Calculated properties

With transition-state theory on r2SCAN+rVV10, we obtain for the ligand transfer F* + SiHCl(CH3)2 → Cl* + SiHF(CH3)2, which hands Cl to a top Si atom (originally bonded to 3 O and 1 F) on amorphous SiO₂ with 4.1 F/nm² (simulation cell with a 1.45 nm² cross-section parallel to the surface) (remark: this method missed its lab check on barriers; one patch of a glass that a learned potential made) a log10 of the rate of crossing the barrier in s⁻¹ (from the gas at 1 Torr, per free site, 150 °C) of -16.5, a log10 of the rate of crossing the barrier in s⁻¹ (from the gas at 1 Torr, per free site, 250 °C) of -13.3, a log10 of the rate of crossing the barrier in s⁻¹ (from the gas at 1 Torr, per free site, 350 °C) of -11.1, a log10 of the rate constant of crossing the barrier in s⁻¹ (from the adsorbed state, 150 °C) of -9.4, a log10 of the rate constant of crossing the barrier in s⁻¹ (from the adsorbed state, 250 °C) of -5.3 and a log10 of the rate constant of crossing the barrier in s⁻¹ (from the adsorbed state, 350 °C) of -2.6.